Calculated properties

At the DFT-r2SCAN level, an O atom (bonded to 1 In, 1 Ga and 1 Zn; 3.67 Å from the defect) at interstitial H (charge -1; as a hydroxyl; nearest metals Ga at 2.4 Å, In at 2.5 Å, Zn at 2.5 Å, In at 2.8 Å and In at 2.8 Å) in a-InGaZnO4 (cooling rate 270 K/ps) (remark: such values missed their lab check; a learned potential made the glass; metals trap two of the electrons, and in HSE06 such forms are almost never as stable as charge +1; includes a lasting rearrangement of the glass) shows a ¹⁷O C_Q of 5.68 MHz and an electric field gradient asymmetry parameter of 0.30.